First-principles data

When the second intermediate in the aqueous oxidation of the Si-Sn bond of SiH3-SnH3 (a cluster model of SiGeSn) by HO2⁻ (3 further explicit waters, etchant at 1 mol/L, multistep oxidation; at this point: with the bond broken and a new group on the center) is calculated with B3LYP-D4/C-PCM, the Si-Sn distance (bond to the leaving group) is 4.315 Å, the Si-O distance (new bond) is 1.693 Å and the angle between the new bond and the bond to the leaving group is 72 degrees. When the reaction Al(CH3)3* → Al(CH3)2* + CH3* on Al/Rh-terminated RhAl(110) precovered with 5.9 Cl per nm² (1.01 nm² cell) is calculated with harmonic transition-state theory on rev-vdW-DF2 (remark: this method missed its lab check on clean surfaces' barriers; the layer rearranges into a higher form than its reference, and a lower one may exist), the log10 of the forward rate constant in s⁻¹ (200 °C) is 11.1, the log10 of the forward rate constant in s⁻¹ (300 °C) is 11.5, the log10 of the forward rate constant in s⁻¹ (400 °C) is 11.8, the log10 of the backward rate constant in s⁻¹ (300 °C, per site at unit coverages) is 7.3 and the log10 of the reaction probability per collision from the gas (300 °C, if the layer doesn't block it) is -1.1. When C on Si's site next to C on Si's site in beta-Si3N4 in P63/m (net spin 1 μB at charge +1 and 0 μB at charge 0, in a metastable form at charge 0) is calculated with r2SCAN (remark: the pair isn't bound at some charges; this method missed its lab check), the transition level above valence band (+1/0) is 0.78 eV and the transition level below conduction band (+1/0) is 4.20 eV. We ran r2SCAN on a Si dangling bond (backed by two O and one Si) near the interface of SiO2 on Si(001) (model 2) (0.9 Å into the amorphous SiO2 from interface 1, total charge 0, reaction: Si-F + H2O → Si-OH + HF) (remark: one path at one site in one model; the products have a lower arrangement; only H's modes are counted, with one too many at the saddle; not checked against measurements) and found that its zero-point correction to the forward barrier (with hydrogen) is -0.022 eV, its zero-point correction to the forward barrier (with deuterium) is -0.016 eV, its zero-point correction to the reverse barrier (with hydrogen) is -0.008 eV, its zero-point correction to the reverse barrier (with deuterium) is -0.006 eV, its zero-point correction to the reaction energy (with hydrogen) is -0.015 eV and its zero-point correction to the reaction energy (with deuterium) is -0.010 eV. We ran r²SCAN on HSE06 geometries on the point defect Ir_Ga in alpha-GaN (charge 0, spin 1, about Cs symmetry, nucleus: Ga with 4 N at 1.94 to 1.96 Å, 3.22 Å from the atom with the most spin, mean of 2 alike) (remark: the isotropic part lacks core polarization; in a test radical the isotropic part was over 25% off the all-electron value) and found that its isotropic ⁶⁹Ga hyperfine coupling a is 34.3 MHz and its axial ⁶⁹Ga hyperfine coupling b (A∥ = a + 2b) is 1.85 MHz. We ran PBEsol on HSE06 geometries on the Li_Al–Hf_Al center in wurtzite AlN in P6₃mc (charge 0, spin 1/2, about C1 symmetry, nucleus: N with 4 Al at 1.88 to 1.90 Å, 2.89 Å from the atom with the most spin) and found that its isotropic ¹⁴N hyperfine coupling a is 2.26 MHz, its axial ¹⁴N hyperfine coupling b (A∥ = a + 2b) is 3.47 MHz, its quadrupole coupling eQVzz/h of ¹⁴N is 0.25 MHz and its net spin on the atom (in its Voronoi cell) is 0.064 electrons. When an O atom (bonded to 4 In; 2.86 Å from the defect) at interstitial H (charge -1; as H on metal; nearest metals In at 1.8 Å, In at 2.1 Å, In at 2.8 Å, In at 2.9 Å and In at 3.5 Å) in a-InGaO (In:Ga = 3:1) is calculated with LAK on r²SCAN geometries (remark: such values missed their lab check; a learned potential made the glass; usually not the lowest form at this charge), the quadrupole coupling C_Q of ¹⁷O is 1.70 MHz. We ran PW6B95-D3(BJ)//ωB97X-D3(BJ) on the prereactive complex in the gas-phase abstraction reaction of Br atoms with RhH(CO)₄ forming Rh(CO)₄ and HBr (doublet) (remark: not checked against measurements) and found that its enthalpy at 298 K relative to the separated reactants is -78.9 kJ/mol.